Crystal & Symmetry & Functional & Remark & Debye temperature (elastic) [K] \\
\hline
Al$_4$NP$_2$As & Pm, No. 6 & GFN1-xTB (tight binding) & - & 432.7 \\
K$_2$I$_3$Cl & P-1, No. 2 & PBEsol & - & 102.9 \\
In$_2$GaP$_2$Sb & P3m1, No. 156 & r²SCAN & - & 268.2 \\
Ba$_2$CuAuO$_4$ & P4/mmm, No. 123 & PBEsol & - & 268.1 \\
ZrIn$_2$Ga & I4/mmm, No. 139 & LDA & - & 347.6 \\
Sc$_3$Zr & P4/mmm, No. 123 & LDA & - & 322.1 \\
SrNiCl6 & R-3m & HSE06 & doubtful: it relaxed to a cell whose proportions differ from the given one's by over 8% & 132.8 \\
La2PbSnO6 & R-3 & LDA & - & 314.7 \\